Calculated properties

zinc-blende CdTe (F-43m) | DD-r2SCANH with spin-orbit coupling | computed band gap 1.6 eV [lab value: band gap 1.4 eV (p-type electrode)]
CePO4 (P6_222, hexagonal) | HSE06 hybrid DFT | computed band gap 4.7 eV